Cs3BiSe3 (space group P2_13) by r2SCAN+rVV10 and r2SCAN => vibrational frequency with the highest IR intensity 175 cm^-1, band strength A of the most intense IR absorption 226 km/mol, total IR intensity 595 km/mol, highest polar LO phonon frequency 198 cm^-1
Fe3Ir4 (space group I4/mmm) by PBEsol => minority-spin electron-phonon coupling constant λ 1.08, minority-spin transport electron-phonon coupling constant 1.01